First-principles data

Formula	Symmetry	System	Theory	Remark	Result
MoRu₂	-	(0001) film, thickness of about 13 Å, with substitution of the outermost Ru by Ni	PBEsol+DMFT	-	computed energy gap 0.0 eV
Mn₂ZnGa	#225	Ni at the Mn position, 1/16 substitution	r²SCAN	-	average DOS within approximately ±0.4 eV of the Fermi level 0.472 states/eV per atom; DOS spin polarization near E_F -31.81 %; total spin magnetic moment of the cell 52.6 Bohr magnetons; largest single-site spin moment (m_max) 3.749 Bohr magnetons
BaGa₃Al₄	#123	Ge at the Ga position (8-fold site), 1/24 substitution	SevenNet-0 (machine-learned potential)	-	substitution energy E_sub 0.2 eV
Pb2ZnSnSe2Te2	P-1	-	GGA-PBEsol	-	average DOS within approximately ±0.4 eV of the Fermi level 0.202 states/eV per atom
Co2Pt	I4/mmm	neutral Pt-on-Co antisite, 27-atom cell	GGA-PBEsol	-	average DOS within approximately ±0.4 eV of the Fermi level 1.019 states/eV per atom; DOS spin polarization near E_F -47.10 %; total spin magnetic moment of the cell 33 Bohr magnetons; largest single-site spin moment (m_max) 1.831 Bohr magnetons
perovskite YVO₃	#62	H at the O position (4-fold site), 1/24 substitution	r²SCAN	-	lattice parameter a 5.646 Å; unit-cell edge length b 7.536 Å; cell length c 5.265 Å; average distance from the impurity site to the 4 nearest atoms 2.152 Å; atomic volume change ΔΩ/Ω_0 -0.192 %
SrZrSe₃	#62	Br at the Se position (next to 3 Zr), 1/24 substitution	r²SCAN	-	computed largest E_g near the Fermi energy 0.515 eV; computed ε(lowest unoccupied) − ε(highest occupied) 0.000 eV
Mn₃Fe₈Si₅	#221	neutral Si vacancy (site 2 of 3), relative to the pure elements, supercell of 32 atoms	optPBE-vdW	doubtful: it includes the strain energy of another functional's geometry	formation enthalpy 3.3 eV
Sr3Si2As4	C2/c	(001) surface, 9.3 Å film	GGA-PBEsol	-	valence band maximum below the vacuum level 4.2 eV
CaMg₂PBi	#156	neutral Bi vacancy, relative to the pure elements, supercell of 45 atoms	DFT-LDA	doubtful: it includes the strain energy of another functional's geometry	formation enthalpy 2.5 eV
Hf₈C₅N₃	#166	neutral N vacancy, supercell of 32 atoms	r²SCAN	-	average DOS within approximately ±0.4 eV of the Fermi level 0.207 states/eV per atom
Mn₃Fe₂Co (010)	#35	7.9-Å-thick slab	r²SCAN	-	work function φ 4.2 eV